DFT (PBEsol) gives zincblende cadmium sulphide (F4̄3m, cubic) (under uniaxial strain of +3.6% in the [111] direction, other dimensions fixed) a nearest-neighbor distance averaged over all atoms of 2.553 angstrom, a shortest S–neighbor distance in the first coordination shell of 2.553 angstrom and a longest S bond length in the first coordination shell of 2.569 angstrom. DFT (PBEsol) predicts that wurtzite aluminum nitride (+1% biaxial strain parallel to (101̄0), zero out-of-plane strain) has a nearest-neighbor distance averaged over all atoms of 1.902 angstrom, a shortest N–neighbor distance in the first coordination shell of 1.902 angstrom and a longest N bond length in the first coordination shell of 1.919 angstrom. DFT (r2SCAN) gives D022 vanadium trialuminide (under uniaxial strain of +4.5% in the [110] direction, other dimensions fixed) a nearest-neighbor distance averaged over all atoms of 2.647 angstrom, a shortest V–neighbor distance in the first coordination shell of 2.647 angstrom and a longest V bond length in the first coordination shell of 2.812 angstrom. DFT (r2SCAN) predicts that InGaBP3 (Imm2) (on the lattice of InGaBAs3) has a nearest-neighbor distance averaged over all atoms of 2.343 angstrom and a mean distance between the P site and its first-shell neighbors of 2.371 angstrom. DFT (PBEsol) gives ordered Hg₀.₅Zn₀.₅S (R3m, rhombohedral) (same cell size and shape as CdZnS₂) a nearest-neighbor distance averaged over all atoms of 2.366 angstrom and a mean bond length between the Hg site and its 4 nearest neighbours of 2.505 angstrom. DFT (PBEsol) gives ScPd2Al (Fm-3m) (on the lattice of ScAg2Al) a nearest-neighbor distance averaged over all atoms of 2.819 angstrom and a mean bond length between the Pd site and its 8 nearest neighbours of 2.819 angstrom. DFT (PBEsol) gives Ir₂Sr (Fd3̄m, cubic) (+3% biaxial strain parallel to (001), zero out-of-plane strain) a nearest-neighbor distance averaged over all atoms of 2.889 angstrom, a shortest Ir–neighbor distance in the first coordination shell of 2.742 angstrom and a longest Ir bond length in the first coordination shell of 2.782 angstrom. DFT (PBEsol) gives N₂NbRu (P6̄m2, hexagonal) (same cell size and shape as TaNbN₂) a nearest-neighbor distance averaged over all atoms of 2.187 angstrom and a mean bond length between the Ru site and its 6 nearest neighbours of 2.278 angstrom. DFT (PBEsol) gives Se₄SnZr (I4̄, tetragonal) (same cell size and shape as SnGeSe₄) a nearest-neighbor distance averaged over all atoms of 2.537 angstrom and a mean bond length between the Zr site and its 4 nearest neighbours of 2.534 angstrom. DFT (PBEsol) predicts that CSTi₂ MAX phase (+2% biaxial strain parallel to (0001), zero out-of-plane strain) has a nearest-neighbor distance averaged over all atoms of 2.253 angstrom, a shortest S–neighbor distance in the first coordination shell of 2.511 angstrom and a longest S bond length in the first coordination shell of 2.511 angstrom. DFT (PBEsol) predicts that InAlSb2 (R3m) (on the lattice of GaAlSb2) has a nearest-neighbor distance averaged over all atoms of 2.624 angstrom and a mean bond length between the In site and its 4 nearest neighbours of 2.710 angstrom. DFT (PBEsol) predicts that fluorite-type CoSi2 (Fm-3m) (+2% uniaxial strain along [110], other dimensions held) has a nearest-neighbor distance averaged over all atoms of 2.308 angstrom, a shortest Si–neighbor distance in the first coordination shell of 2.308 angstrom and a longest Si bond length in the first coordination shell of 2.323 angstrom.